Task: estimate the HSE result for an O vacancy with added F near the interface of Al2O3 on As-terminated In0.5Ga0.5As(001) (1.8 Å into the amorphous Al2O3 from interface 1, the upper As-terminated (001) face of In0.5Ga0.5As against Al2O3) (remark: one site in one model; a metastable level; the glass itself may hold the carrier; this method missed its lab check).
Answer: 0/-1 trap level above the In0.5Ga0.5As valence band edge 0.44 eV

Q: What does r²SCAN give for As_Ga near the interface of pseudomorphic In0.5Ga0.5As on InP(001) (5.2 Å into the In0.5Ga0.5As from interface 1, at a site bonded to 4 As) (remark: one site in one model; one charge is only metastable; the same calculation in HSE06 missed its lab check)?
A: The +2/+1 trap level above the In0.5Ga0.5As valence band edge is -0.05 eV and the +1/0 trap level above the In0.5Ga0.5As valence band edge is 0.25 eV.